BaFe2PbO6 (P4/mmm) by PBE+U → density of states within about 0.4 eV of the Fermi level 0.289 states/eV per atom, spin polarisation near the Fermi level 49.09 %, largest spin moment on one atom 3.753 μB
Sn4Bi2Se7 (No. 12), Sb_{Sn} (site 2 of 2), dopant: Sb, 25% by DFT-LDA (remark: doubtful) → density of states within about 0.4 eV of the Fermi level 0.258 states/eV per atom
Mg2Hg2SeTe3 (No. 6) by r2SCAN+D3(BJ) (remark: doubtful: it includes the strain energy of another functional's geometry) → formation energy -0.64 eV per atom
Ni2Cu2Al3 (No. 12), (001) slab, 17.6 Å thick by DFT (PBE) → work function 4.43 eV
hexagonal La2O3 (No. 164), Sr_{La}, sublattice concentration 1/12 by DFT (PBEsol) → net spin moment of the cell 1 μB, largest spin moment on one atom 0.071 μB
GaAl3B2As4P2 (No. 8) by WC (remark: doubtful: the gap is so narrow that the bands may be inverted) → hole mass (harmonic mean over directions) 0.247 m_e
SnHfGe2 (No. 160), In_{Hf}, sublattice concentration 1/7 by DFT (PBE) → density of states within about 0.4 eV of the Fermi level 0.339 states/eV per atom
TaS2, neutral Va_{Ta} in a sheet, supercell of 36 atoms by DFT (PBE) → density of states within about 0.4 eV of the Fermi level 0.354 states/eV per atom
RuCoSi2 (No. 4) by PET-OMat-S (machine-learned potential) → volume 12.1 Å³ per atom
ordered Ba0.25Sr0.75F2 (No. 12), Sc_{Sr} (site 1 of 2), dopant: Sc, 16.7% by DFT (PBEsol) → net spin moment of the cell 0.926 μB, largest spin moment on one atom 0.593 μB
InBP2 (No. 156), (11-20) slab, 5.4 Å thick by DFT (PBE) (remark: doubtful) → work function 4.95 eV
Pt3SSe5 (No. 146), Bi_{Se} (site 2 of 3), dopant: Bi, 5% by r2SCAN+D3(BJ) → lattice constant a 6.451 Å, lattice constant c 15.47 Å, mean distance from the doped site to its 3 nearest neighbours 2.718 Å, change in volume per atom -0.022 %
tetragonal CsO2, (001) slab, 7.1 Å thick by r2SCAN meta-GGA → work function 4.17 eV
PdNi (No. 187), Co_{Ni}, sublattice concentration 1/18 by r2SCAN meta-GGA (remark: doubtful: the cells may be in different spin or electronic states, so their differences needn't come from the stated change) → density of states within about 0.4 eV of the Fermi level 1.176 states/eV per atom, spin polarisation near the Fermi level -70.40 %, net spin moment of the cell 20.67 μB, largest spin moment on one atom 2.217 μB
In4AlP3Sb2 (No. 8), (010) slab, 8.5 Å thick by revPBE+D3(BJ) (remark: doubtful: it includes the strain energy of another functional's geometry) → surface energy 0.75 J/m²
Ru3Pt (No. 44), neutral Ru_{Pt}, 36-atom supercell, Ru-rich conditions by DFT (PBEsol) → formation energy -0.23 eV
Sc2Ge2Te5 (No. 164), neutral Ge_{Te} (next to 6 Ge), supercell of 36 atoms by rev-vdW-DF2 → mean outward shift of the defect site's first shell of neighbours -0.263 Å, largest shift of a host atom 0.265 Å
FeB-type TiSi (No. 62), (010) slab, 5.4 Å thick by r2SCAN meta-GGA → work function 4.13 eV
FePdSi2 (No. 4), (001) slab, 4.7 Å thick by DFT-LDA (remark: doubtful) → electron affinity 4.81 eV
In3GaSe2S2 (P3m1), As substituting for S (site 2 of 2), 1 in 8 by r2SCAN+rVV10 (remark: doubtful: the moment doesn't fit the electron count, so bands are partly filled on this k-mesh) → net spin moment of the cell 0.556 μB, largest spin moment on one atom 0.076 μB
Ge3C (P-6m2) by DFT (PBEsol) → volume 17.4 Å³ per atom
RuNiGeSi (No. 4), (001) slab, 9.3 Å thick by PET-OMat-S (machine-learned potential) → surface energy 1.76 J/m²
Sc2In2AlN5 (No. 160) by PET-OMat-S (machine-learned potential) → elastic constant C44 101.9 GPa, Poisson's ratio (Hill average) 0.251
marcasite-type OsSb2, Nb_{Os}, sublattice concentration 1/8 by MACE-MPA-0 (machine-learned potential) → substitution energy -0.23 eV